Computed values

rev-vdW-DF2 gives the IrSi(011) slab with one Sb atom substituted at the Ir site 3.5 Å below its Si-terminated surface (b < a < c setting) (remark: a whole plane shifted sideways, so it may depend on the slab's size; metastable, as a structure with a displaced host atom lies lower) a Δz of Sb from the topmost clean-surface atoms (positive outward) of -3.33 angstrom, an off-site relaxation distance of antimony of 0.23 angstrom, a distance between Sb and the closest Si atom of 2.68 angstrom, a distance between Sb and the closest Ir atom of 2.71 angstrom, a Bader charge on Sb of 0.43 e and a greatest distance moved by a host atom of 0.59 angstrom. rev-vdW-DF2 gives Sb_Ti in γ-TiAl(110) (Al termination, site depth 1.3 Å) (planes indexed using the cell with four atoms) a Δz of Sb from the topmost clean-surface atoms (positive outward) of -0.81 angstrom, an off-site relaxation distance of antimony of 0.50 angstrom, a distance between Sb and the closest Ti atom of 2.77 angstrom, a distance between Sb and the closest Al atom of 2.84 angstrom, a Bader charge on Sb of -1.26 e and a greatest distance moved by a host atom of 0.31 angstrom. rev-vdW-DF2 predicts that a substitutional Sb impurity at a lattice site 4.2 Å beneath the (0001) surface of Ru has a Δz of Sb from the topmost clean-surface atoms (positive outward) of -4.18 angstrom, an off-site relaxation distance of antimony of 0.01 angstrom, a distance between Sb and the closest Ru atom of 2.73 angstrom, a Bader charge on Sb of 0.43 e and a greatest distance moved by a host atom of 0.11 angstrom.